Simulation summary

- rhombohedral CClN [R3m, No. 160]: HSE06+D3 theoretical lowest direct bandgap 7.686 eV, modulus of rigidity (Hill average) 4.05 GPa, Hill Young's modulus E_H 10.38 GPa, second-order elastic constant C11 10.39 GPa, second-order elastic constant C12 4.01 GPa, second-order elastic constant C13 0.86 GPa
- monoclinic GdTaS₄ [C2/c, No. 15]: GGA-PBEsol maximum site-projected spin moment 6.772 μ_B